DFT results

According to r²SCAN+rVV10, AsSScSe2 (space group P63/m) has a magnetic moment per atom of 0.0 μB per atom.

According to r²SCAN+rVV10, ordered Zr0.5Ti0.5N (space group R-3m) has a magnetic moment per atom of 0.0 μB per atom.

According to DFT-r2SCAN, CoSi3 (space group P-3m1) has a magnetic moment per atom of 0.0 μB per atom.

According to r²SCAN+D4, NbSe2 (niobium(IV) selenide) (space group R-3m) has a magnetic moment per atom of 0.0 μB per atom.